At the r²SCAN level, AuPdCaSr (F$\bar{4}$3m, cubic) shows a bare conduction-electron plasma energy E$_{p}$ of 5.24 eV, a lowest volume plasmon energy E$_{p}$ of 7.40 eV, a plasmonic quality factor −ε$_{1}$/ε$_{2}$ at 633 nm of 0.46, a solar-weighted absorptance of an optically thick sample of 40 %, a daylight transmission at 10 nm thickness of 34 % and an average interband ε₂ between 800 and 2500 nm of 7.7.

At the r²SCAN level, Cd$_{8}$Pt$_{4}$Ca$_{3}$ (Fm$\bar{3}$m, cubic) shows a bare conduction-electron plasma energy E$_{p}$ of 3.25 eV, a lowest volume plasmon energy E$_{p}$ of 8.66 eV, a plasmonic quality factor −ε$_{1}$/ε$_{2}$ at 633 nm of 0.80, a solar-weighted absorptance of an optically thick sample of 31 %, a daylight transmission at 10 nm thickness of 40 % and an average interband ε₂ between 800 and 2500 nm of 38.

According to r²SCAN, Mo$_{2}$Hf (Fd$\bar{3}$m, cubic) has a bare conduction-electron plasma energy E$_{p}$ of 5.13 eV, a lowest volume plasmon energy E$_{p}$ of 10.33 eV, a solar-weighted absorptance of an optically thick sample of 36 %, a daylight transmission at 10 nm thickness of 10 % and an average interband ε₂ between 800 and 2500 nm of 34.

According to r²SCAN, Er2MgGe2 (P4/mbm) has a bare conduction-electron plasma energy E$_{p}$ of 2.81 eV, a minimum unscreened ħω_p over polarizations of 2.46 eV, a lowest volume plasmon energy E$_{p}$ of 15.12 eV, a solar-weighted absorptance of an optically thick sample of 53 %, a daylight transmission at 10 nm thickness of 22 % and a width of the hyperbolic region of 0.00 eV.

According to r²SCAN, InPtPdHf (F$\bar{4}$3m, cubic) has a bare conduction-electron plasma energy E$_{p}$ of 4.92 eV, a lowest volume plasmon energy E$_{p}$ of 13.01 eV, a plasmonic quality factor −ε$_{1}$/ε$_{2}$ at 633 nm of 0.38, a solar-weighted absorptance of an optically thick sample of 43 %, a daylight transmission at 10 nm thickness of 48 % and an average interband ε₂ between 800 and 2500 nm of 35.

At the r²SCAN level, Zn$_{3}$CuRh (Cmcm, orthorhombic) shows a bare conduction-electron plasma energy E$_{p}$ of 5.74 eV, a minimum unscreened ħω_p over polarizations of 5.16 eV, a lowest volume plasmon energy E$_{p}$ of 13.10 eV, a plasmonic quality factor −ε$_{1}$/ε$_{2}$ at 633 nm of 0.67, a solar-weighted absorptance of an optically thick sample of 32 % and a daylight transmission at 10 nm thickness of 36 %.

At the r²SCAN level, AgMgEr (P$\bar{6}$2m, hexagonal) shows a bare conduction-electron plasma energy E$_{p}$ of 4.03 eV, a minimum unscreened ħω_p over polarizations of 3.38 eV, a plasmonic quality factor −ε$_{1}$/ε$_{2}$ at 633 nm of 0.71, a solar-weighted absorptance of an optically thick sample of 32 %, a daylight transmission at 10 nm thickness of 29 % and an average interband ε₂ between 800 and 2500 nm of 38.

At the r²SCAN level, Sc$_{5}$PS$_{5}$ (C2/m, monoclinic) shows a bare conduction-electron plasma energy E$_{p}$ of 3.74 eV, a minimum unscreened ħω_p over polarizations of 3.17 eV, a lowest volume plasmon energy E$_{p}$ of 1.52 eV, a transparency bandwidth above the plasmon resonance of 0.00 eV, a solar-weighted absorptance of an optically thick sample of 64 % and a daylight transmission at 10 nm thickness of 77 %.

At the r²SCAN level, IrCo$_{4}$Ta (F$\bar{4}$3m, cubic) shows a bare conduction-electron plasma energy E$_{p}$ of 3.12 eV, a lowest volume plasmon energy E$_{p}$ of 10.70 eV, a solar-weighted absorptance of an optically thick sample of 38 %, a daylight transmission at 10 nm thickness of 18 % and an average interband ε₂ between 800 and 2500 nm of 61.

At the r²SCAN level, Zn2Sn (Cmcm) shows a bare conduction-electron plasma energy E$_{p}$ of 8.50 eV, a minimum unscreened ħω_p over polarizations of 7.88 eV, a lowest volume plasmon energy E$_{p}$ of 13.04 eV, a plasmonic quality factor −ε$_{1}$/ε$_{2}$ at 633 nm of 1.2, a solar-weighted absorptance of an optically thick sample of 17 % and a daylight transmission at 10 nm thickness of 10 %.

According to r²SCAN, BiRhY (Pnma, orthorhombic) has a bare conduction-electron plasma energy E$_{p}$ of 3.59 eV, a minimum unscreened ħω_p over polarizations of 3.15 eV, a lowest volume plasmon energy E$_{p}$ of 15.53 eV, a solar-weighted absorptance of an optically thick sample of 52 %, a daylight transmission at 10 nm thickness of 32 % and a width of the hyperbolic region of 0.00 eV.

At the r²SCAN level, CaMgInSn (Pmmm) shows a bare conduction-electron plasma energy E$_{p}$ of 6.26 eV, a minimum unscreened ħω_p over polarizations of 5.67 eV, a lowest volume plasmon energy E$_{p}$ of 11.90 eV, a plasmonic quality factor −ε$_{1}$/ε$_{2}$ at 633 nm of 1.0, a solar-weighted absorptance of an optically thick sample of 27 % and a daylight transmission at 10 nm thickness of 26 %.

At the r²SCAN level, ZnPtPd (Cm, monoclinic) shows a bare conduction-electron plasma energy E$_{p}$ of 5.73 eV, a minimum unscreened ħω_p over polarizations of 5.04 eV, a plasmonic quality factor −ε$_{1}$/ε$_{2}$ at 633 nm of 0.52, a solar-weighted absorptance of an optically thick sample of 32 %, a daylight transmission at 10 nm thickness of 27 % and a width of the hyperbolic region of 0.00 eV.

According to r2SCAN+rVV10, La6Ge2AsS3 (C2/m) has a bare conduction-electron plasma energy E$_{p}$ of 2.76 eV, a minimum unscreened ħω_p over polarizations of 2.67 eV, a lowest volume plasmon energy E$_{p}$ of 11.74 eV, a solar-weighted absorptance of an optically thick sample of 66 %, a daylight transmission at 10 nm thickness of 52 % and a width of the hyperbolic region of 0.00 eV.

According to r2SCAN+rVV10, La4BiSe3 (Pmmm) has a bare conduction-electron plasma energy E$_{p}$ of 4.03 eV, a minimum unscreened ħω_p over polarizations of 3.14 eV, a lowest volume plasmon energy E$_{p}$ of 10.98 eV, a solar-weighted absorptance of an optically thick sample of 57 %, a daylight transmission at 10 nm thickness of 61 % and a width of the hyperbolic region of 0.00 eV.

At the r²SCAN level, Zn$_{9}$Ag$_{2}$Sr (R$\bar{3}$m, rhombohedral) shows a bare conduction-electron plasma energy E$_{p}$ of 3.91 eV, a minimum unscreened ħω_p over polarizations of 3.49 eV, a lowest volume plasmon energy E$_{p}$ of 11.36 eV, a plasmonic quality factor −ε$_{1}$/ε$_{2}$ at 633 nm of 0.24, a solar-weighted absorptance of an optically thick sample of 32 % and a daylight transmission at 10 nm thickness of 14 %.

At the r²SCAN level, MnGa2 (P4/mmm) shows a bare conduction-electron plasma energy E$_{p}$ of 4.11 eV, a minimum unscreened ħω_p over polarizations of 4.01 eV, a lowest volume plasmon energy E$_{p}$ of 15.10 eV, a solar-weighted absorptance of an optically thick sample of 52 %, a daylight transmission at 10 nm thickness of 27 % and a width of the hyperbolic region of 0.00 eV.

At the r²SCAN level, CaPd2P2 (P4/nmm) shows a bare conduction-electron plasma energy E$_{p}$ of 4.14 eV, a minimum unscreened ħω_p over polarizations of 3.09 eV, a lowest volume plasmon energy E$_{p}$ of 17.25 eV, a plasmonic quality factor −ε$_{1}$/ε$_{2}$ at 633 nm of 0.87, a solar-weighted absorptance of an optically thick sample of 39 % and a daylight transmission at 10 nm thickness of 45 %.

According to r²SCAN, MgNiZn4 (Pmma) has a bare conduction-electron plasma energy E$_{p}$ of 5.92 eV, a minimum unscreened ħω_p over polarizations of 5.48 eV, a lowest volume plasmon energy E$_{p}$ of 12.33 eV, a plasmonic quality factor −ε$_{1}$/ε$_{2}$ at 633 nm of 0.16, a solar-weighted absorptance of an optically thick sample of 29 % and a daylight transmission at 10 nm thickness of 15 %.

At the r²SCAN level, Ga$_{3}$RhNi$_{2}$ (P4/mmm, tetragonal) shows a bare conduction-electron plasma energy E$_{p}$ of 5.59 eV, a minimum unscreened ħω_p over polarizations of 5.05 eV, a lowest volume plasmon energy E$_{p}$ of 18.56 eV, a plasmonic quality factor −ε$_{1}$/ε$_{2}$ at 633 nm of 0.03, a solar-weighted absorptance of an optically thick sample of 41 % and a daylight transmission at 10 nm thickness of 34 %.

According to r²SCAN, Ir$_{7}$Mn (Fm$\bar{3}$m, cubic) has a bare conduction-electron plasma energy E$_{p}$ of 6.96 eV, a minimum unscreened ħω_p over polarizations of 6.60 eV, a plasmonic quality factor −ε$_{1}$/ε$_{2}$ at 633 nm of 0.65, a solar-weighted absorptance of an optically thick sample of 23 %, a daylight transmission at 10 nm thickness of 12 % and an average interband ε₂ between 800 and 2500 nm of 75.

According to r²SCAN, Ti5C4O (Immm) has a bare conduction-electron plasma energy E$_{p}$ of 4.29 eV, a minimum unscreened ħω_p over polarizations of 2.74 eV, a lowest volume plasmon energy E$_{p}$ of 11.93 eV, a solar-weighted absorptance of an optically thick sample of 51 %, a daylight transmission at 10 nm thickness of 39 % and a width of the hyperbolic region of 0.00 eV.

At the r2SCAN+rVV10 level, CoNiTe$_{4}$ (P2/m, monoclinic) shows a bare conduction-electron plasma energy E$_{p}$ of 3.98 eV, a minimum unscreened ħω_p over polarizations of 2.93 eV, a lowest volume plasmon energy E$_{p}$ of 18.78 eV, a plasmonic quality factor −ε$_{1}$/ε$_{2}$ at 633 nm of 0.16, a solar-weighted absorptance of an optically thick sample of 42 % and a daylight transmission at 10 nm thickness of 25 %.

At the r²SCAN level, CaB2C (P42/mbc) shows a bare conduction-electron plasma energy E$_{p}$ of 2.34 eV, a minimum unscreened ħω_p over polarizations of 1.58 eV, a lowest volume plasmon energy E$_{p}$ of 18.31 eV, a solar-weighted absorptance of an optically thick sample of 59 %, a daylight transmission at 10 nm thickness of 62 % and a width of the hyperbolic region of 0.00 eV.

According to r²SCAN, SnV$_{6}$P (Pm$\bar{3}$, cubic) has a bare conduction-electron plasma energy E$_{p}$ of 3.17 eV, a lowest volume plasmon energy E$_{p}$ of 20.16 eV, a plasmonic quality factor −ε$_{1}$/ε$_{2}$ at 633 nm of 0.08, a solar-weighted absorptance of an optically thick sample of 38 %, a daylight transmission at 10 nm thickness of 17 % and an average interband ε₂ between 800 and 2500 nm of 49.

At the r²SCAN level, MnWTa$_{4}$ (P4/mmm, tetragonal) shows a bare conduction-electron plasma energy E$_{p}$ of 5.90 eV, a minimum unscreened ħω_p over polarizations of 4.26 eV, a lowest volume plasmon energy E$_{p}$ of 22.45 eV, a solar-weighted absorptance of an optically thick sample of 38 %, a daylight transmission at 10 nm thickness of 16 % and a width of the hyperbolic region of 0.00 eV.

At the r²SCAN level, Rh$_{5}$HfSc$_{2}$B$_{2}$ (P4/mbm, tetragonal) shows a bare conduction-electron plasma energy E$_{p}$ of 3.50 eV, a minimum unscreened ħω_p over polarizations of 1.40 eV, a lowest volume plasmon energy E$_{p}$ of 13.88 eV, a solar-weighted absorptance of an optically thick sample of 46 %, a daylight transmission at 10 nm thickness of 31 % and a width of the hyperbolic region of 0.00 eV.

At the r²SCAN level, Ni$_{2}$Ta$_{3}$Hf (Fmm2, orthorhombic) shows a bare conduction-electron plasma energy E$_{p}$ of 3.60 eV, a minimum unscreened ħω_p over polarizations of 3.30 eV, a lowest volume plasmon energy E$_{p}$ of 19.74 eV, a plasmonic quality factor −ε$_{1}$/ε$_{2}$ at 633 nm of 0.20, a solar-weighted absorptance of an optically thick sample of 37 % and a daylight transmission at 10 nm thickness of 20 %.

According to r²SCAN, CuMg$_{2}$Ca$_{2}$ (Cmc2$_{1}$, orthorhombic) has a bare conduction-electron plasma energy E$_{p}$ of 3.79 eV, a minimum unscreened ħω_p over polarizations of 3.01 eV, a lowest volume plasmon energy E$_{p}$ of 10.28 eV, a plasmonic quality factor −ε$_{1}$/ε$_{2}$ at 633 nm of 1.5, a solar-weighted absorptance of an optically thick sample of 23 % and a daylight transmission at 10 nm thickness of 42 %.

According to r2SCAN+rVV10, Ga$_{2}$GeBi (I$\bar{4}$2d, tetragonal) has a bare conduction-electron plasma energy E$_{p}$ of 4.99 eV, a lowest volume plasmon energy E$_{p}$ of 13.92 eV, a solar-weighted absorptance of an optically thick sample of 53 %, a daylight transmission at 10 nm thickness of 47 %, a width of the hyperbolic region of 0.00 eV and an average interband ε₂ between 800 and 2500 nm of 5.2.

At the r2SCAN+rVV10 level, Th$_{3}$BSe$_{2}$ (C2/m, monoclinic) shows a bare conduction-electron plasma energy E$_{p}$ of 3.01 eV, a minimum unscreened ħω_p over polarizations of 2.06 eV, a lowest volume plasmon energy E$_{p}$ of 13.53 eV, a solar-weighted absorptance of an optically thick sample of 51 %, a daylight transmission at 10 nm thickness of 47 % and a width of the hyperbolic region of 0.00 eV.

At the r²SCAN level, Ga$_{9}$ZnY$_{2}$ (P4/mmm, tetragonal) shows a bare conduction-electron plasma energy E$_{p}$ of 5.27 eV, a minimum unscreened ħω_p over polarizations of 4.34 eV, a lowest volume plasmon energy E$_{p}$ of 14.04 eV, a plasmonic quality factor −ε$_{1}$/ε$_{2}$ at 633 nm of 0.63, a solar-weighted absorptance of an optically thick sample of 23 % and a daylight transmission at 10 nm thickness of 9 %.